First-principles data

When an O atom (bonded to 3 In and 1 Zn at 1.99 to 2.21 Å) in InGaZnO₄ (amorphous, quench rate = 3 K/ps) (pristine, quenched model 2) is calculated with HSE06 on r2SCAN geometries (remark: such values missed their lab check; a learned potential made the glass), the ¹⁷O NMR quadrupolar coupling parameter C_Q is -1.88 MHz.